Simulation summary

At the HSE06 ΔSCF level, a Si atom (bonded to 2 N at 1.78 to 1.82 Å and 2 C at 1.92 to 1.95 Å; 2.5 Å from the defect's centre; 1.3 Å into the 4H-SiC from the interface at the C face (000-1) of 4H-SiC) at an O vacancy (charge 0; 0.6 Å into the amorphous SiO2 from the interface at the C face (000-1) of 4H-SiC) in a stack of nitrided SiO2 on the (0001) and (000-1) faces of 4H-SiC (remark: atoms' shifts narrowly missed their lab check; one small model of the interface; a lower structure may be missing; the frozen core made Si's shifts 12% too large in test molecules) shows a Si 2p BE shift vs. the same atom without the defect of 0.34 eV.